| Compound | Space group | System | Theory | Remark | Result |
|---|---|---|---|---|---|
| SrHg | Pm-3m | r2SCAN structure | r2SCAN | - | mean Fermi velocity vF 8.19 ×10⁵ m/s |
| Si3Ge (P-4m2) with C on 6.25% of the Ge sites (7.5×10²⁰ cm⁻³) | - | ordered alloy, periodic array of neutral dopants, at the undoped r2SCAN lattice, no spin-orbit coupling | TASK on r²SCAN geometries | the same calculation in HSE06 missed its lab check | computed ΔEg on doping (host-like band edges) 0.035 eV |
| h-BN-like Ga0.75Sc0.25N with 33.3% Al substitution on the cation sublattice, layers constrained to be planar | - | relaxed lattice parameters and positions (zero stress), one Ga20Al16Sc12N48 SQS, no configurational averaging | r²SCAN+rVV10 | - | N effective coordination number 4.3; mean bond distance of N to its bonded neighbours 2.010 Å |
| Al3Pt2 | P-3m1 | Al self-interstitial | r2SCAN | not checked against measurements | saddle-point volume minus initial-state volume for a basal-plane jump 3.6 Å³; Vineyard prefactor of the jump rate, basal-plane hop 1.4 THz; magnitude of the imaginary frequency at the saddle point for basal-plane migration 3.4 THz |